Calculated properties

AlN(101̄0) with NH₂ singly capping each uppermost Al and H singly capping each uppermost N, 2.2 NH₂ per nm² of which are substituted by Br, 0.93 nm² cell / r2SCAN+rVV10 (remark: from a provisional projection) / Br-Al ICOHP (avg.), added Br attached to 1 Al: -6.08 eV / mean BO(Br–Al) by ICOBI, added Br bonded to 1 Al: 0.78